Simulation summary

A pair made of substitutional germanium on the aluminum site and substitutional magnesium on the aluminum site in wurtzite aluminum nitride [P63mc] (in its lowest form at each charge) was studied in HSE (remark: not checked against measurements), where its relaxation volume (charge 0) equals 5.1 Å³, its slope of the formation energy with tensile biaxial strain in the (001) plane (charge 0) equals -105 meV/%, its slope of the formation energy with tensile strain under uniaxial stress along [100] (charge 0, minimum over orientations) equals -42 meV/% and its slope of the formation energy with tensile strain under uniaxial stress along [100] (charge 0, maximum over orientations) equals -35 meV/%.

A pair made of beryllium at a substitutional site and silicon at a substitutional site in cubic diamond (carbon) (in its lowest form at each charge) was studied in HSE (remark: the pair may not be bound), where its lowest principal value of the elastic dipole (positive if it expands the crystal) (charge -2, Fermi level at the valence band top) equals 34.9 eV, its middle principal value of the elastic dipole (positive if it expands the crystal) (charge -2, Fermi level at the valence band top) equals 37.6 eV and its highest principal value of the elastic dipole (positive if it expands the crystal) (charge -2, Fermi level at the valence band top) equals 37.6 eV.

Within LDA on r2SCAN+rVV10 geometries, a free-standing (112) slab of tetragonal (P42/nmc) HfO2 with 8 cation layers (indexed on a 3.6 × 3.6 × 5.2 Å cell, with 3 × (O replaced by NH) on each face per 36 Å² cell) (remark: not checked against measurements; the bare film is only metastable) is found to have an energy change from the bare film (per O replaced by NH, taking up NH3 and giving off H2O, negative if favorable) of 0.754 eV.

the gas-phase ion-pair formation e⁻ + BMe2(dmae) → BMe2⁺ + dmae⁻ + e⁻ (dmae: 2-dimethylaminoethoxo) was studied in CCSD(T)//ωB97X-D3(BJ) (remark: not checked against measurements), where its thermochemical threshold energy at 0 K equals 10.33 eV.

A Cl atom (in Cl3Ti; bonded to Ti; Cl-Ti 2.19 Å) of the adsorbed product of the step TiCl4 → TiCl3* + Cl* on bare Ge(100), with buckled dimers (p(2×2)) (coverage 0.78 per nm²) was studied in r2SCAN ΔSCF on r2SCAN+rVV10 geometries (remark: its lab check passed, but had no case like this; the product may have lower forms; less sure, as electrons probably drifted into a level that the hole pulls down), where its core-level Cl 2p3/2 binding energy (from the vacuum level of the adsorbate-free surface, calibrated to one measured line) equals 203.88 eV.

A Cl atom (in ClF, which has no bond to the surface; bonded to F) of reacted ClF3 (split into ClF (with no bond to the surface), CH3F (with CH3 from the slab, with no bond to the surface) and F (on Si)) on fully CH3-functionalized Si(111), one CH3 per top-layer atom (coverage 0.87 per nm²) was studied in r2SCAN on r2SCAN+rVV10 geometries (remark: other products may be lower; less sure, as electrons probably drifted into a level that the hole pulls down; a charge-transfer final state, so the main line may lie higher), where its Bader charge of Cl (with the core hole, counting its charge) equals 0.51 e and its adsorbate's gain of Bader electrons with the core hole (which overstates the charge transfer) equals 0.77.

Within PBEsol on HSE06 geometries, a pair made of substitutional silicon on the hafnium site and substitutional tungsten on the hafnium site in ordered Hf0.5Zr0.5O2 [Pc] (polar orthorhombic phase, Hf and Zr in alternate (001) planes, charge -1, spin 3/2, about C1 symmetry, nucleus: O with 1 Si at 1.67 Å and 2 Zr at 2.16 to 2.32 Å, 3.15 Å from the atom with the most spin) is found to have an isotropic ¹⁷O hyperfine coupling a of -5.32 MHz, an axial ¹⁷O hyperfine coupling b (A∥ = a + 2b) of -0.99 MHz, a quadrupole coupling eQVzz/h of ¹⁷O of -4.29 MHz and a net spin on the atom (in its Voronoi cell) of 0.034 electrons.

Within r²SCAN, substitutional potassium on the titanium site in cubic STO is found to have a Bader charge of the K atom (defect charge -1) of 0.78 e and a Bader charge of the K atom (defect charge -3) of 0.75 e.

A pair made of substitutional nitrogen on the oxygen site and substitutional strontium on the lanthanum site in hexagonal lanthana (charge +3, spin 1/2, on the O site with 4 La at a mean 2.39 Å, about C1 symmetry, nucleus: O with 6 La at 2.60 to 2.80 Å, 3.23 Å from the atom with the most spin) was studied in HSE (remark: the sign means little, as η is near 1), where its quadrupole coupling eQVzz/h of ¹⁷O equals 0.81 MHz and its field-gradient asymmetry η equals 0.91.

Interstitial Ru in 4H-SiC [P63mc] (net spin 0 μB at charge 0 and 1 μB at charge -1) was studied in HSE (remark: one charge is never the lowest (negative U); such barriers missed their lab check, and real ones can be far lower), where its classical capture barrier from the configuration-coordinate curves (electron capture at charge 0) equals 0.02 eV, its Marcus capture barrier (electron capture at charge 0) equals 0.03 eV and its Marcus capture barrier (hole capture at charge -1) equals 0.86 eV.

Within GGA-PBEsol, the band of the C-H stretch of CH bonded to two C and Ru (5 modes per cell) at the reacting site before the step O-Ru(C5H5)* + HCOOH → O-Ru(O2CH)* + CpH (earlier: RuCp2 binds at O-H and loses Cp as CpH) on alpha-cristobalite SiO2 (101) surface carrying 4.9 × 10¹⁴ single silanols/cm² (1.6 nm² cell) (remark: not checked against measurements; rough, from few k-points) is found to have an infrared intensity (per cell, summed over both in-plane directions) of 14 km/mol.

an O vacancy with 2 N in place of 2 O beside it near the interface of SiO2 on the polar faces of GaN (0.7 Å into the amorphous SiO2 from interface 1, the Ga face, (0001), of GaN against SiO2) was studied in TASK (remark: one site in one model; one charge is only metastable; involves a charge at which two N have bonded as N2 or its anion; the defect moves or rebonds away from this site; includes a wider rearrangement of the stack; the same calculation in HSE06 missed its lab check), where its transition level above valence band of GaN (+2/+1) equals -0.11 eV.

Within DD-r2SCAN + one-dimensional multiphonon theory with HSE06 coupling, substitutional ruthenium on the indium site in c-indium(III) oxide (on the In site with 6 O neighbours at a mean 2.18 Å, net spin 3 μB at charge +2 and 2 μB at charge +1) (remark: the host also self-traps holes; the repulsion is overstated; such values missed their lab check badly, and real capture can be far faster) is found to have a direct multiphonon capture cross-section at 300 K (hole capture at charge +1) of 1.3e-24 cm².

Within RPBE//r2SCAN+rVV10, the reaction O(surface) + 2 HBr(g) → 2 Br(surface) + H2O(g) on initially clean m-WO3(001) after O → 2 Br exchange at 0.9 O sites per nm² (1.08 nm² cell) (remark: not checked against measurements) is found to have a mean reaction energy (from zero up to this coverage) of 0.53 eV.

Within rev-vdW-DF2, the reaction H2* → 2 H* on Al-terminated Al3Ta(110) precovered with 17.2 Al per nm² (1.4 nm² cell) (remark: this method missed its lab check on clean surfaces' barriers; a stray imaginary mode, so a lower structure may lie near) is found to have an activation barrier from the adsorbed reactant of 1.14 eV.

An O atom (bonded to 1 In, 1 Ga and 1 Zn; 2.73 Å from the defect) at an O vacancy holding two H (charge +2; as one H on metal and a hydroxyl; the missing O was bonded to 2 In and 2 Zn; nearest metals In at 2.1 Å, In at 2.1 Å, Zn at 2.2 Å, Zn at 2.5 Å and Ga at 3.4 Å) in InGaZnO4 quenched into the amorphous state at 3 K ps⁻¹ was studied in LAK on r2SCAN geometries (remark: such values missed their lab check; a learned potential made the glass), where its quadrupole coupling C_Q of ¹⁷O equals 4.23 MHz.